scalar-relativistic MP2 gives a single gas-phase pair of neutral C and Zn atoms (lowest electronic state obtained, classical binary collision, repulsive part of the potential only, energy in the centre-of-mass frame) (remark: not checked against measurements) a diffusion cross-section Q⁽¹⁾ at E = 100 eV of 2.03 Å², a diffusion cross-section Q⁽¹⁾ at E = 300 eV of 1.12 Å², a diffusion cross-section Q⁽¹⁾ at E = 1000 eV of 0.534 Å² and a diffusion cross-section Q⁽¹⁾ at E = 3000 eV of 0.220 Å². scalar-relativistic ωB97M-V predicts that a single gas-phase pair of neutral Rb and Tl atoms (lowest electronic state obtained, classical binary collision, repulsive part of the potential only, energy in the centre-of-mass frame) (remark: not checked against measurements) has a diffusion cross-section Q⁽¹⁾ at E = 100 eV of 5.59 Å², a diffusion cross-section Q⁽¹⁾ at E = 300 eV of 3.51 Å², a diffusion cross-section Q⁽¹⁾ at E = 1000 eV of 2.00 Å² and a diffusion cross-section Q⁽¹⁾ at E = 3000 eV of 1.09 Å².